First-principles data

DFT (r2SCAN) gives trigonal Cd2SrP2 [P-3m1] a mean on-site force constant Φii of Sr of 69 N/m, a mean on-site force constant Φii of Cd of 74 N/m and a mean on-site force constant Φii of P of 110 N/m.

DFT (r2SCAN) predicts that monoclinic LaVO4 (lanthanum vanadate) [P2_1/c] has a mean on-site force constant Φii of La of 155 N/m, a mean on-site force constant Φii of V of 812 N/m and a mean on-site force constant Φii of O of 231 N/m.

r²SCAN+rVV10 predicts that MgCdZn2Te4 [I-42m] has a mean on-site force constant Φii of Mg of 87 N/m, a mean on-site force constant Φii of Cd of 82 N/m, a mean on-site force constant Φii of Zn of 79 N/m and a mean on-site force constant Φii of Te of 111 N/m.

DFT (r2SCAN) gives Sc2P3N7 [P-421m] a mean on-site force constant Φii of Sc of 185 N/m, a mean on-site force constant Φii of P of 780 N/m and a mean on-site force constant Φii of N of 416 N/m.

DFT (r2SCAN) gives tetragonal SrCrO4 (strontium chromate) [I4_1/a] a mean on-site force constant Φii of Sr of 93 N/m, a mean on-site force constant Φii of Cr of 991 N/m and a mean on-site force constant Φii of O of 261 N/m.

DFT (r2SCAN) predicts that triclinic CaPF7 [P-1] has a mean on-site force constant Φii of Ca of 118 N/m, a mean on-site force constant Φii of P of 878 N/m and a mean on-site force constant Φii of F of 215 N/m.

r²SCAN+U gives alpha-VO4Te a mean on-site force constant Φii of V of 421 N/m, a mean on-site force constant Φii of Te of 413 N/m and a mean on-site force constant Φii of O of 221 N/m.

r²SCAN+rVV10 gives monoclinic GdNa3Br6 [P2_1/c] a mean on-site force constant Φii of Na of 25 N/m, a mean on-site force constant Φii of Gd of 143 N/m and a mean on-site force constant Φii of Br of 50 N/m.

r²SCAN+rVV10 gives tetragonal AgTbTe2 [P-42_1m] a mean on-site force constant Φii of Ag of 33 N/m, a mean on-site force constant Φii of Tb of 99 N/m and a mean on-site force constant Φii of Te of 94 N/m.

r²SCAN+U gives Sr2FePtO6 [P21/c] a mean on-site force constant Φii of Sr of 94 N/m, a mean on-site force constant Φii of Fe of 173 N/m, a mean on-site force constant Φii of Pt of 696 N/m and a mean on-site force constant Φii of O of 166 N/m.

DFT (r2SCAN) predicts that Sc2(SeO3)3 [P63/m] has a mean on-site force constant Φii of Sc of 255 N/m, a mean on-site force constant Φii of Se of 573 N/m and a mean on-site force constant Φii of O of 235 N/m.

DFT (r2SCAN) gives Ca3IrO6 [R-3] a mean on-site force constant Φii of Ca of 142 N/m, a mean on-site force constant Φii of Ir of 731 N/m and a mean on-site force constant Φii of O of 191 N/m.

r²SCAN+U gives spinel magnesium chromite a mean on-site force constant Φii of Mg of 201 N/m, a mean on-site force constant Φii of Cr of 380 N/m and a mean on-site force constant Φii of O of 244 N/m.

DFT (r2SCAN) gives cubic MnCo2Se4 [Fd-3m] a mean on-site force constant Φii of Co of 210 N/m, a mean on-site force constant Φii of Mn of 118 N/m and a mean on-site force constant Φii of Se of 156 N/m.

DFT (r2SCAN) gives orthorhombic ZnMgNI [Pnma] a mean on-site force constant Φii of Mg of 112 N/m, a mean on-site force constant Φii of Zn of 194 N/m, a mean on-site force constant Φii of N of 261 N/m and a mean on-site force constant Φii of I of 52 N/m.

DFT (r2SCAN) gives monoclinic ZnSeO3 (zinc selenite) [P2_1/c] a mean on-site force constant Φii of Zn of 152 N/m, a mean on-site force constant Φii of Se of 557 N/m and a mean on-site force constant Φii of O of 236 N/m.

r²SCAN+rVV10 gives herzenbergite (tin monosulfide) a mean on-site force constant Φii of Sn of 84 N/m and a mean on-site force constant Φii of S of 85 N/m.

DFT (r2SCAN) predicts that hexagonal dysprosium hydroxide has a mean on-site force constant Φii of Dy of 244 N/m, a mean on-site force constant Φii of O of 377 N/m and a mean on-site force constant Φii of H of 285 N/m.

r²SCAN+rVV10 predicts that tetragonal In2MnCuTe4 [I-42m] has a mean on-site force constant Φii of Cu of 59 N/m, a mean on-site force constant Φii of Mn of 84 N/m, a mean on-site force constant Φii of In of 92 N/m and a mean on-site force constant Φii of Te of 90 N/m.

DFT (r2SCAN) predicts that monoclinic MgV2O6 (magnesium metavanadate) [C2/c] has a mean on-site force constant Φii of Mg of 132 N/m, a mean on-site force constant Φii of V of 780 N/m and a mean on-site force constant Φii of O of 265 N/m.

DFT (r2SCAN) predicts that monoclinic ZnMgAgF6 [C2/c] has a mean on-site force constant Φii of Ag of 189 N/m, a mean on-site force constant Φii of Mg of 195 N/m, a mean on-site force constant Φii of Zn of 191 N/m and a mean on-site force constant Φii of F of 108 N/m.

r²SCAN+rVV10 gives monoclinic Au2Tl2P2Se6 [C2/m] a mean on-site force constant Φii of Tl of 19 N/m, a mean on-site force constant Φii of Au of 110 N/m, a mean on-site force constant Φii of P of 284 N/m and a mean on-site force constant Φii of Se of 126 N/m.

DFT (r2SCAN) gives Mg2ZnMoN4 [I-42m] a mean on-site force constant Φii of Mg of 175 N/m, a mean on-site force constant Φii of Zn of 121 N/m, a mean on-site force constant Φii of Mo of 710 N/m and a mean on-site force constant Φii of N of 269 N/m.

DFT (r2SCAN) predicts that Cu2HgO4 [I41/a] has a mean on-site force constant Φii of Cu of 398 N/m, a mean on-site force constant Φii of Hg of 103 N/m and a mean on-site force constant Φii of O of 213 N/m.

DFT (r2SCAN) predicts that CaAg2MgF6 [P21/c] has a mean on-site force constant Φii of Ag of 53 N/m, a mean on-site force constant Φii of Ca of 166 N/m, a mean on-site force constant Φii of Mg of 190 N/m and a mean on-site force constant Φii of F of 87 N/m.

DFT (r2SCAN) gives monoclinic Cr2MnSe4 [C2/m] a mean on-site force constant Φii of Mn of 65 N/m, a mean on-site force constant Φii of Cr of 159 N/m and a mean on-site force constant Φii of Se of 119 N/m.

r²SCAN+U predicts that rhombohedral VSiF6 [R-3] has a mean on-site force constant Φii of V of 239 N/m, a mean on-site force constant Φii of Si of 625 N/m and a mean on-site force constant Φii of F of 197 N/m.

r²SCAN+U gives tetragonal Cr2Sr3O6 [I4/mmm] a mean on-site force constant Φii of Sr of 121 N/m, a mean on-site force constant Φii of Cr of 346 N/m and a mean on-site force constant Φii of O of 157 N/m.

r²SCAN+U gives hexagonal LiMnBO3 (lithium manganese borate) [P-6] a mean on-site force constant Φii of Li of 80 N/m, a mean on-site force constant Φii of Mn of 153 N/m, a mean on-site force constant Φii of B of 613 N/m and a mean on-site force constant Φii of O of 310 N/m.

r²SCAN+U+rVV10 predicts that rhombohedral CoMg3Cl8 [R-3m] has a mean on-site force constant Φii of Mg of 100 N/m, a mean on-site force constant Φii of Co of 104 N/m and a mean on-site force constant Φii of Cl of 82 N/m.

DFT (r2SCAN) predicts that tetragonal TaTi4N4 [I4/m] has a mean on-site force constant Φii of Ti of 222 N/m, a mean on-site force constant Φii of Ta of 277 N/m and a mean on-site force constant Φii of N of 253 N/m.

DFT (r2SCAN) predicts that tetragonal Ni8Co [I4/mmm] has a mean on-site force constant Φii of Co of 161 N/m and a mean on-site force constant Φii of Ni of 169 N/m.